Simulation summary

shorted capacitor of polar (Pca21) Hf0.5Zr0.5O2 (001) on Ti-ended TiN(111) and under Nb-ended NbN(111), 8 cation planes thick, ordered alloy, rock-salt TiN and rock-salt NbN strained to fit the film, abrupt single-domain model, polarization counted from cubic fluorite, polarized toward the top interface, at the interface that the polarization points toward by r2SCAN+rVV10 (remark: not checked against measurements; an electrode reconstructed; the film reconstructed here) => interfacial Hf–N contact density (Hf in the film, N in the electrode) 1.3 per nm², shortest Hf(film)–N(electrode) distance 2.35 Å, mean contact distance d(Hf_film–N_electrode) 2.35 Å, interfacial Hf–Nb contact density (Hf in the film, Nb in the electrode) 12.6 per nm², shortest Hf(film)–Nb(electrode) distance 2.88 Å, mean contact distance d(Hf_film–Nb_electrode) 3.39 Å